ZrPdIn (space group Cmcm) was studied in PBEsol, where its longitudinal sound speed in the polycrystalline material equals 4.488 km/s, its aggregate shear-wave velocity VS equals 2.171 km/s and its Debye temperature from elastic constants equals 272.8 K.